AgAu3Sn (Cmcm) by r²SCAN => average net Bader charge per Ag atom 0.23 e, average net Bader charge per Au atom -0.35 e, average net Bader charge per Sn atom 0.81 e
SrAu₄GaAl₈ (P4mm, #99) by r²SCAN => average net Bader charge per Sr atom 1.38 e, average net Bader charge per Au atom -3.40 e, average net Bader charge per Ga atom -1.51 e, average net Bader charge per Al atom 1.71 e
C₁₅H₁₀N₂S (P-1, #2) by r²SCAN+rVV10 => average net Bader charge per C atom 0.10 e, average net Bader charge per H atom 0.10 e, average net Bader charge per N atom -1.34 e, average net Bader charge per S atom 0.21 e
PaCu₂Sn (P6₃/mmc, #194) by r²SCAN => average net Bader charge per Pa atom 1.56 e, average net Bader charge per Cu atom -0.56 e, average net Bader charge per Sn atom -0.45 e
KLi(NH₂)₂ (Pnma, #62) by r²SCAN+rVV10 => average net Bader charge per K atom 0.83 e, average net Bader charge per Li atom 0.88 e, average net Bader charge per N atom -1.43 e, average net Bader charge per H atom 0.29 e
La4ScTe5 (R-3m) by r²SCAN+rVV10 => average net Bader charge per La atom 1.48 e, average net Bader charge per Sc atom 1.53 e, average net Bader charge per Te atom -1.49 e
Y4Mg3Fe2 (P2/m) by r²SCAN => average net Bader charge per Y atom 1.17 e, average net Bader charge per Mg atom -0.11 e, average net Bader charge per Fe atom -2.18 e
MgMoO4·H2O (P-1) by r²SCAN => average net Bader charge per Mg atom 1.78 e, average net Bader charge per Mo atom 2.75 e, average net Bader charge per O atom -1.16 e, average net Bader charge per H atom 0.63 e
U₃VSb₅ (P6₃/mcm, #193) by r²SCAN => average net Bader charge per U atom 1.41 e, average net Bader charge per V atom 0.92 e, average net Bader charge per Sb atom -1.03 e
Ti2Cr3Si4 (P21/c) by r²SCAN => average net Bader charge per Ti atom 1.33 e, average net Bader charge per Cr atom 0.41 e, average net Bader charge per Si atom -0.97 e
Sc₂Mg₃ (P4/mmm, #123) by r²SCAN => average net Bader charge per Sc atom 0.88 e, average net Bader charge per Mg atom -0.58 e
MgZr3Tc2 (P4/mmm) by r²SCAN => average net Bader charge per Zr atom 1.03 e, average net Bader charge per Tc atom -1.81 e